Simulation summary

| Crystal | Symmetry | Case | Theory | Remark | Result |
|---|---|---|---|---|---|
| Y-O bond breaking by aqueous HF/H3O⁺ etchant in the Y(OH)2(H2O)-OSi(OH)3 cluster model of Y silicate | - | 3 additional explicit water molecules, 1 M preassociated etchant, incoming ligand binds to the metal first | ωB97M-V/SMD//B3LYP-D4 | this method missed its lab check; includes the metal's uptake of water; the metal may hold too few waters; forms with a further bridge, which can be much lower, were left out | electronic energy of the intermediate (bond intact, new non-water ligand on the metal) relative to separated reactants -265.6 kJ/mol; electronic energy change from the isolated reactants to transition state 2 (Y-O bond dissociation) -222.9 kJ/mol |
| hydrogenated amorphous carbon (a-C:H) with 36% H (modelled as C96H54) | - | reaction C=C + HBr → C(Br)-CH of one molecule with one C=C bond, at one 1.34 Å bond picked as typical, with the attacked C bonded to 1 H and 2 C, and the double bond's other C to 3 C at angles of 114° and 123° to the bond, before the molecule comes | r2SCAN+rVV10 | the glass is a bond-switching model | Bader charge on the attacked C atom 0.10 e; AIM charge on the double bond's other C -0.17 e |
| diamond (carbon) | - | (V_{C} + Be_{C}) complex, N↑ − N↓ equivalent to 2 μB at q = -2 and 1 μB at q = -3 | HISS | an unsure charge correction; such values missed their lab check | vertical photoluminescence energy for electron capture at charge -2 0.41 eV; vertical photoionisation energy for electron release from charge state -3 0.80 eV; Eem^vert (h⁺ capture, initial q = -3) 5.22 eV; E_abs for hole photoemission to the valence band from q = -2 (vertical) 5.61 eV |
| amorphous InGaZnO_x (In/Ga/Zn molar ratio 3/2/1) | - | O atom (bonded to 1 In, 1 Ga and 1 Zn at 1.82 to 2.16 Å), non-defective cell, melt-quench realization 4 | r2SCAN with semicore states | such values missed their lab check; a learned potential made the glass | ¹⁷O quadrupolar coupling constant C_Q 4.71 MHz |
| β-Si3N4(0001) slab with 6.0 NH2 and 6.0 NH surface sites per nm² | - | reaction N-H* + InCp → N-In* + CpH (first ligand exchange), simulation cell of area 1.50 nm² | r2SCAN+rVV10 | - | ΔZPE (adsorbed reactants → transition state) -0.11 eV; ΔZPE (separated reactants → transition state) -0.10 eV; ΔZPE of adsorption prior to reaction 0.01 eV; ΔE_ZPE of reaction, separated products minus separated reactants -0.04 eV |
| zinc oxide | - | (V_{Zn} + Ga_{Zn}) complex, N↑ − N↓ equivalent to 1 μB at q = 0 and 0 μB at q = -1 | r2SCAN meta-GGA | such energies were too low in their lab check | vertical photoluminescence energy for electron capture at charge 0 0.70 eV; vertical photoionisation energy for electron release from charge state -1 1.24 eV; E_abs for hole photoemission to the valence band from q = 0 (vertical) 0.56 eV |
| hydroxylated monoclinic ZrO2(-111) surface (4.5 bridging OH/nm²) | - | Cl atom (bonded to Mo; one of 2 alike) of intact adsorbed MoOCl4, at a coverage of 0.75/nm² | HSE06 ΔSCF on r2SCAN+rVV10 geometries | not checked against measurements; a bond of the surface opens | Cl 2p3/2 core-electron binding energy shift (ΔCEBE) relative to Cl bound to Mo in an isolated MoOCl4 molecule -2.92 eV |
| SiO2(101) surface (α-cristobalite) bearing 4.9 OH/nm² as single silanols | - | reaction O-Cu(hfac)* + N2H4 → O-Cu(NHNH2)* + Hhfac (co-reactant's ligand exchange; following O-H* + Cu(hfac)2 → O-Cu(hfac)* + Hhfac; the grafted Cu is bonded to one O of the surface), surface supercell of 1.63 nm² | r2SCAN+rVV10 | - | R(Cu-O) in the transition-state geometry, longer of the two bonds broken 2.44 Å; lower bound on the TS imaginary frequency 187 cm⁻¹ |
| bare cubic TaN(100), distorted | - | surface Ta atom (bonded to 5 N, and to O of the adsorbate; 0.6 Å below the adsorbate-free surface's top heavy atom) beside intact adsorbed AlMe2(OiPr), coverage 0.65 per nm² | r2SCAN on r2SCAN+rVV10 geometries | the thin slab distorts; the surface is metastable, as it has a lower form | ground-state Bader charge of Ta 1.84 e; Bader charge of Ta with the core hole (hole charge included) 1.33 e |
| Mg in place of Ti at the (113) twin boundary in C54-phase TiSi2 | - | 1.4 solute atoms per square nanometre, a-axis shortest, c-axis longest | r2SCAN + Landauer transport | this method missed its lab check on pure metals' clean boundaries; may not be converged | added area-specific resistance vs. the undoped boundary 0.39 fΩ m²; specific resistance 2.06 fΩ m²; mean electron reflectivity 55.3 %; specific Landauer conductance (per unit area) 0.2686 ×10¹⁵ S/m² |
| wurtzite Zn0.67Mg0.33O with Sc on 8.33% of the cation sites and compensating vacancies on 4.17% of the cation sites | - | stress-free, one quasi-random Zn26Mg16Sc4O48 cell, lowest unconstrained path found for polarization reversal in 48 formula units | HSE06 on r2SCAN+rVV10 geometries | not checked against measurements; its saddle is one of uniform reversal | energy barrier for polarization reversal 16.8 meV per formula unit |
| amorphous InGaZnO_x (In/Ga/Zn molar ratio 1/3/2) | - | Ga atom (bonded to 5 O; 3.81 Å from the defect) at interstitial H (charge -1; as a hydroxyl; nearest metals Zn at 2.4 Å, Ga at 2.4 Å, In at 2.7 Å, Zn at 2.8 Å and Zn at 2.8 Å) | r2SCAN meta-GGA | such values missed their lab check; a learned potential made the glass; metals trap two of the electrons, and in HSE06 such forms are almost never as stable as charge +1; the sign means little, as η is near 1 | quadrupole interaction constant C_Q of the ⁷¹Ga nucleus -9.4 MHz; quadrupolar asymmetry 0.93 |
| corundum (alumina) | - | (V_{O} + Zn_{Al}) complex, charge 0, spin 1/2, about C1 symmetry, nucleus: O with 4 Al at 1.88 to 1.96 Å, 3.04 Å from the atom with the most spin | HSE06 hybrid DFT | - | PAW-sphere p spin population of the atom 0.022 electrons |
| nickel monosilicide | Pnma, No. 62 | Os in solid solution, element-rich limits at μi = μi(pure element) or where a vacancy formation energy reaches zero, other compounds neglected | PBEsol on r2SCAN geometries | the same calculation in r2SCAN missed its lab check | equilibrium Ea for Ni-vacancy-assisted diffusion from the ground-state site, Ni-rich 5.02 eV; activation energy for Ni-vacancy-mediated diffusion at equilibrium under Si-rich conditions, referenced to the most stable site 3.84 eV |
| PtF* + H* -> Pt* + HF* on platinum(111) | - | - | r2SCAN+rVV10//rev-vdW-DF2 | the same calculation in rev-vdW-DF2 missed its lab check; the saddle is only one stage's, and another may be higher; DFT didn't follow the whole path | reaction barrier referenced to the separately adsorbed reactants 0.56 eV |
| isolated slab with 3 metal-atom layers built from bulk non-polar Pbcn HfO2 in the (011) orientation | - | clean slab, indexed to a 4.9 × 5.7 × 5.2 Å bulk cell | r2SCAN+rVV10 | not checked against measurements; it may have no barrier to the lower form; only metastable | mean bond length of oxygen with 2 cation neighbours on the face of lower vacuum level E_vac 1.97 Å; avg. O Bader charge (bound to 2 cations, lower-E_vac face) -1.23 e; mean bond length of oxygen with 3 cation neighbours on the face of lower vacuum level E_vac 2.10 Å; avg. O Bader charge (bound to 3 cations, lower-E_vac face) -1.31 e |
| amorphous Ga-Zn oxide (Ga:Zn = 5:1) | - | O atom (bonded to 2 Ga and 1 Zn; 2.88 Å from the defect) at an O vacancy (charge 0; the missing O was bonded to 3 Ga; nearest metals Ga at 1.5 Å, Ga at 1.6 Å, Ga at 2.1 Å, Ga at 3.6 Å and Ga at 3.7 Å) | LAK on r2SCAN geometries | such values missed their lab check; a learned potential made the glass | ¹⁷O quadrupolar coupling constant C_Q 5.28 MHz |
| aluminum nitride | P6_3mc, No. 186 | knocked-on aluminum atom, WZ, PKA coordinated by 4 N, 192 atoms, 0 K, [-0.73 1 -0.27 -0.28] recoil, 43° to a PKA→bonded neighbor vector, impact parameter b = 1.0 Å for N 3.5 Å downrange | r2SCAN molecular dynamics | - | peak kinetic energy of any non-PKA atom (11.9 eV recoil) 1.9 eV; peak kinetic energy of any non-PKA atom (14.3 eV recoil) 2.1 eV; peak kinetic energy of any non-PKA atom (17.2 eV recoil) 2.6 eV; peak kinetic energy of any non-PKA atom (20.6 eV recoil) 2.8 eV; peak kinetic energy of any non-PKA atom (24.8 eV recoil) 2.9 eV; peak kinetic energy of any non-PKA atom (29.7 eV recoil) 4.4 eV |
| 4H-silicon carbide | - | (Sc_{Si} + F_{C}) complex, 4H polytype, charge -1, spin 1/2, on the hexagonal site of Si and the quasi-cubic site of C, about Cs symmetry, nucleus: Si with 4 C at 1.84 to 1.89 Å, 5.16 Å from the atom with the most spin, mean of 2 alike | PBEsol on HSE06 geometries | - | atomic spin population (Voronoi partitioning) 0.007 electrons |
| reaction Si3H8* → SiH3SiH2* + SiH3* on Ni-terminated δ-Ni2Si(100) (axes b < a < c) precovered with 2.9 CH2CHCH2 per nm² | - | A = 1.05 nm² | optB88-vdW//rev-vdW-DF2 | the same calculation in rev-vdW-DF2 missed its lab check on clean surfaces' barriers; the layer rearranges into a higher form than its reference, and a lower one may exist | TS energy vs. gas-phase reactant -1.22 eV |
| gaseous SbMe3 | - | name: trimethylantimony | binary-encounter-Bethe (BEB) theory on G0W0 levels//ωB97X-D3(BJ) | this method missed its lab check | maximum total electron-impact ionization cross section 15.0 Å² |
| orthorhombic antimony trisulfide | - | O_{i} | r2SCAN+rVV10 with HSE06 band edges | a lower state may be missing | (4+/0) level relative to the valence band maximum 0.53 eV; (4+/0) level's depth below the conduction band minimum 1.30 eV; (0/2-) level relative to the valence band maximum 0.68 eV; (0/2-) level's depth below the conduction band minimum 1.15 eV |
| Al diffusion in fcc Ir along the Σ3 (112) symmetric tilt grain boundary with tilt axis [1-10] | - | - | DFT (PBEsol) | the same calculation in r2SCAN missed its lab check; may depend on the cell's width | activation energy difference relative to bulk diffusion, along the easiest direction -1.37 eV; difference between grain-boundary and bulk activation energies plus segregation energy (lowest-barrier direction) -1.46 eV |
| NH3 adsorbed on the Al/Ru-terminated RuAl(110) surface | - | - | detailed balance with unit sticking on optB88-vdW//rev-vdW-DF2 | the same calculation in rev-vdW-DF2 missed its lab check on binding energies | log10 k_des (s⁻¹) at 200 °C 5.0; log10 k_des (s⁻¹) at 300 °C 6.7; log10 k_des (s⁻¹) at 400 °C 7.9 |
| niobium arsenide | I4_1md, No. 109 | free-standing (112) slab, 1.81 nm thick,, 16-atomic-layer slab, asymmetrically terminated, topmost layer Nb, 300 K, J ∥ [11-1] | RPBE on rescaled r2SCAN geometries | not checked against measurements; functionals differ widely on its moments | ballistic Landauer conductance per unit width at μ − EF = -0.2 eV 2.53 G₀/nm; ballistic Landauer conductance per unit width at μ − EF = -0.1 eV 2.44 G₀/nm; ballistic Landauer conductance per unit width at μ − EF = +0.1 eV 3.10 G₀/nm; ballistic Landauer conductance per unit width at μ − EF = +0.2 eV 3.80 G₀/nm |
| acetic acid adsorbed on bare tetragonal W2N(001), of the β-Mo2N type | - | coverage 0.68 per nm², intact | r2SCAN+rVV10 | the surface is metastable, as it has a lower form; at best metastable, as a reacted form is lower in r2SCAN+rVV10 | slab deformation energy 0.28 eV; adsorbate preparation energy 3.87 eV; interaction energy between the deformed adsorbate and the deformed surface -6.75 eV; nonlocal dispersion contribution to the adsorption energy -0.42 eV |
| LuAlSi | Cmcm, No. 63 | - | r2SCAN meta-GGA | not checked against measurements | open Fermi surface sheets as a percentage of total Fermi surface area 100 % |
| anatase-phase TiO2 in which 1 Lu and 1 Ta replace Ti atoms in a cell of 16 formula units | - | zero-stress geometry in Pm, lowest-energy atomic arrangement found, directions of the perfect anatase cell, taking a ≤ b | r2SCAN+rVV10 | not checked against measurements | lattice parameter a 3.797 Å; lattice parameter b 3.807 Å; lattice parameter c 9.671 Å; cell volume per formula unit 34.94 Å³; largest departure of a unit-cell angle from 90° 0.1 degrees |
| amorphous InGaZnO_x (In/Ga/Zn molar ratio 1/4/1) | - | Ga atom (bonded to 5 O at 1.86 to 2.12 Å), non-defective cell, melt-quench realization 7 | LAK on r2SCAN geometries | such values missed their lab check; a learned potential made the glass; the sign means little, as η is near 1 | quadrupole interaction constant C_Q of the ⁷¹Ga nucleus -18.2 MHz |
| gallium nitride | - | (H_{i} + O_{N}) complex, total magnetic moment 0 μB for q = +2 and 1 μB for q = +1, metastable configuration at q = +2 | HISS | one charge is never the lowest (negative U); the pair isn't bound at some charges; such values missed their lab check | vertical photoionisation energy for electron release from charge state +1 1.97 eV; Eem^vert (h⁺ capture, initial q = +1) 2.09 eV |
| interfacial V in the Cu(111)/Ta-TaN(0001) coincidence interface (Ta-terminated TaN, WC structure type) | - | one impurity atom per 0.66 nm², near-coincidence match of 4:3 surface cells, in-plane rotation 30°, misfit accommodated by straining TaN -0.6% and -0.6% | RPBE | the same calculation in r2SCAN missed its lab check; an idealized interface, with no sites tried inside the TaN; the conductor would break within itself first | change in Griffith work of interfacial separation per solute atom (Rice-Wang, negative if embrittling), solute on the copper fracture surface 0.50 eV |
| gaseous As(SH)3 | - | name: tris(sulfanyl)arsine | G0W0@ωB97X-D3(BJ)//ωB97X-D3(BJ) | - | binding energy of occupied level 7, counted from the highest, with levels of like energy grouped 18.5 eV |